Calculated properties

α-cristobalite SiO2(101) with 4.9 single silanols per nm², C atom (in C9H17HfN2O3; bonded to H, 2 C and Hf) of the adsorbed product of the step O-Hf(C5H5)(NMe2)2* + O3 → O-Hf(NMe2)2(C5H5O3)* (earlier: HfCp(NMe2)3 binds at O-H and loses NMe2 as HNMe2), coverage 0.61 per nm²
functional: r2SCAN+rVV10
remark: the product may have lower forms
carbon–hydrogen bond length: 1.10 angstrom
smallest bonded C–C distance: 1.48 angstrom
largest bond length d(C–C): 1.54 angstrom
carbon–hafnium bond length: 2.27 angstrom
vertical distance above the highest heavy atom of the adsorbate-free surface: 2.5 angstrom

α-quartz GeO2, aluminum-for-germanium substitution (Al_Ge), ground-state configuration in each charge state
functional: HSE06
remark: not checked against measurements
trap level E_t − E_v (1+/0): 0.53 eV
pressure coefficient of ε(+1/0) − E_V: 0 meV/GPa
pressure coefficient of E_C − ε(+1/0): 56 meV/GPa

gas-phase dissociative ionization e⁻ + SiCpH3 → SiCpH2⁺ + H + 2 e⁻
functional: ωB97M-V//ωB97X-D3(BJ)
remark: not checked against measurements
0 K thermochemical threshold energy: 9.92 eV

ZrN [Fm-3m], W on Zr's site, rich limits set by the pure elements or spontaneous vacancies, ignoring other compounds
functional: optB86b-vdW on r2SCAN geometries
remark: not checked against measurements
dissolution energy of W from bulk W (Zr-rich): 3.41 eV
dissolution energy of W from bulk W (N-rich): 0.59 eV